DFT results

Cl6 Mg2 Zn1 (No. 12) | HSE06@PBE | calculated band gap 6.10 eV
cubic BN | GFN1-xTB (tight binding) | calculated band gap 9.76 eV; vs experiment: band gap 6.36 eV (cubic)